Simulation summary

Formula, Symmetry, System, Functional, Remark, Result
wurtzite-structure GaN with 16.7% of its cation sites occupied by In, -, "(0001) film at 0% biaxial strain, one quasi-random Ga40In8N48 cell", r2SCAN+rVV10, this method missed its lab check, "ordinary component of the high-frequency dielectric tensor, E ⊥ c 5.73; out-of-plane optical dielectric constant (parallel to c) 5.90"
gas-phase reaction AlMeCl2(NMe3) → AlMeCl2 + NMe3, -, -, PBE0-D3(BJ), this method missed its lab check, "bond dissociation enthalpy at 298 K 154.1 kJ mol⁻¹; ΔrS(298 K, 1 bar) 173 J/(mol K)"
"HCl adsorbed on hydroxylated MgO(111), with 13.1 bridging OH per nm²", -, "coverage 1.09 per nm², intact", r2SCAN+rVV10, "at best metastable, as a reacted form is lower in r2SCAN+rVV10", E_def(surface) 0.01 eV; E_def(adsorbate) 0.00 eV; E_int between the deformed adsorbate and surface -0.16 eV; nonlocal correlation contribution to the adsorption energy (dispersion) -0.09 eV; adsorption-induced change in zero-point energy 0.03 eV; highest harmonic wavenumber of the adsorbate 2946 cm-1
gas-phase reaction LaCl3(AsH3) → LaCl3 + AsH3, -, -, PBE0-D3(BJ), -, "length of the La-As bond to the dissociating ligand before dissociation 3.171 angstrom; total Wiberg-Mayer bond order to the leaving ligand 0.43; relaxed force constant of the dissociating bond 37 N/m; Q_Bader(L), L = leaving ligand, reactant geometry 0.10 e; electronic dissociation energy to frozen fragments 68 kJ mol⁻¹"
"missing oxygen atom in amorphous In-Ga-Zn oxide with In, Ga and Zn in the atomic ratio 2:1:1", -, 171-atom sample no. 4, DD-PBE0 + transition-state theory with r2SCAN prefactors, a learned potential made the glass; not checked against measurements; the highest saddle's energy is only estimated; corrected for the glass's own relaxation, "activation energy of the defect's diffusivity at charge +2, 100 to 400 °C 1.07 eV; lg(D0 / cm² s⁻¹), charge state +2, Arrhenius fit over 100–400 °C -1.9"
the gas-phase reaction Al2I6 → 2 AlI3, -, -, CCSD(T)//PBE0-D3(BJ), not checked against measurements, enthalpy of dissociation at 298 K 102.3 kJ mol⁻¹
"Cu₂O(100) with bridging OH at an areal density of 5.6/nm², standing in for copper's native oxide", -, "reaction Ru(tmm)(CO)3 → Ru(tmm)(CO)2* + CO (Ru(tmm)(CO)3 = tricarbonyl(trimethylenemethane)ruthenium) at a full inhibitor layer of aniline (bound by aniline + OH* → C6H6N* + H2O; 4.2 per nm²), less one molecule per cell,, 1.43 nm² cell", r2SCAN+rVV10, not checked against measurements, "reaction energy to the adsorbed products, relative to the separated reactants 1.01 eV; overall energy change of reaction from isolated reactants to isolated products 1.47 eV"
amorphous phase of In-Ga-Zn-O with 1:4:1 cation stoichiometry, -, "O atom (neighbours Ga at 1.82 Å (which has 3 O), Ga at 1.99 Å (5 O), In at 2.18 Å (5 O); 5.64 Å from the defect) at an O vacancy holding one H (charge 0; as H on metal; the missing O was bonded to 1 In, 1 Ga and 2 Zn; nearest metals Zn at 1.7 Å, Zn at 1.9 Å, Ga at 2.2 Å, In at 2.4 Å and Ga at 3.5 Å)", r2SCAN, not checked against measurements; a learned potential made the glass; this form is never the stable one in HSE06, isotropic component of the ¹⁷O hyperfine tensor -47.6 MHz; smallest-magnitude principal component of the oxygen-17 hyperfine interaction -30.1 MHz; ¹⁷O hyperfine principal value (intermediate in magnitude) -30.5 MHz; principal ¹⁷O hyperfine coupling constant of largest magnitude -82.2 MHz
the aqueous cleavage of the Si-O bond of SiF3-OB(OH)3⁻ (a cluster model of borosilicate glass) by F⁻, -, "3 further explicit waters, etchant at 1 mol/L, associative path", ωB97M-V/C-PCM//B3LYP-D4, this method missed its lab check; the change with temperature is unreliable; continuum solvation is poor at so high a charge, log10 of the reaction rate per bond in 1/s from the Eyring equation at 80 °C with 1 M etchant 4.1
bixbyite In₂O₃, "Ia-3, No. 206", Pdᵢ, DD-RSH-CAM, a lower state may be missing; a charge may not be stable; this method missed its lab check on levels, emission FWHM at 300 K for electron capture in charge state +3 0.77 eV
bare TiN(100), -, "reaction Ru(EtCp)2 → C14H17Ru* + H* (by C-H scission, on the surface's metal atoms; Ru(EtCp)2 = bis(ethylcyclopentadienyl)ruthenium) at a full inhibitor layer of N,N-dimethylaniline (bound by PhNMe2 → C8H10N* + ½ H2; 2.2 per nm²), 1.78 nm² cell", r2SCAN+rVV10, not checked against measurements; a higher saddle may lie on the way, "transition-state energy relative to the separated reactants 2.29 eV; change in transition-state energy due to the inhibitor (inhibited − uninhibited, most favorable site on each) 1.97 eV"
the gas-phase dissociative electron attachment e⁻ + Sb(OEt)2 → Sb(OEt)⁻ + OEt, -, -, CCSD(T)//ωB97X-D3(BJ), not checked against measurements; a structure keeps a stray imaginary mode, reaction threshold energy from thermochemistry at 0 K 1.75 eV
amorphous In-Ga-Zn oxide (In:Ga:Zn = 1:1:4), -, "O atom (bonded to 3 In and 1 Zn at 1.99 to 2.41 Å), defect-free, quenched sample 1", r2SCAN with semicore states, such values missed their lab check; a learned potential made the glass, oxygen-17 quadrupolar coupling C_Q -2.27 MHz
"hydroxylated monoclinic HfO2(-111), with 2.3 terminal OH and 2.3 bridging OH per nm²", -, "Si atom (in C3H9Si; bonded to 3 C, and to O of the surface) of the adsorbed product of the step O-H* + SiMe3Cl → O-SiMe3* + HCl, coverage 0.76 per nm²", r2SCAN ΔSCF on r2SCAN+rVV10 geometries, not checked against measurements; the product may have lower forms, Si 2p3/2 CLS (ref.: Si bonded to 3 C and 1 Cl in gas-phase TMSCl) -1.52 eV; initial-state part of the Si 2p3/2 shift (relative to Si bonded to 3 C and Cl in gaseous SiMe3Cl) -0.56 eV; final-state (screening) part of the Si 2p3/2 shift (relative to Si bonded to 3 C and Cl in gaseous SiMe3Cl) -0.96 eV
"fluorinated anatase TiO2(001), with 4.7 terminal F per nm²", -, "band of the Ti-F stretch of F bonded to Ti (6 modes per cell), 1.3 nm² cell", PBEsol, not checked against measurements; the real surface's full reconstruction is left out, IIR per cell (E ⊥ surface) 190 km/mol
amorphous Si₃N₄ surface with 4.3 NH₂ nm⁻² and 4.3 NH nm⁻², -, "HfCl4 adsorbed on a full inhibitor layer of pivalic acid (bound by tBuCOOH + NH2* → C5H9O2* + NH3; 3.4 per nm²), less one molecule per cell,, 1.16 nm² cell", transition-state theory on r2SCAN+rVV10, not checked against measurements; one patch of a glass that a learned potential made; the slab has a lower form; with estimated vibrations, activation energy for molecular desorption from the Arrhenius equation at 250 °C 1.39 eV; log10 of the frequency factor for molecular desorption in s⁻¹ at 250 °C 18.8; log10 of the rate constant for non-dissociative desorption in s⁻¹ at 150 °C 2.2; log10 of the rate constant for non-dissociative desorption in s⁻¹ at 250 °C 5.4; log10 of the rate constant for non-dissociative desorption in s⁻¹ at 350 °C 7.6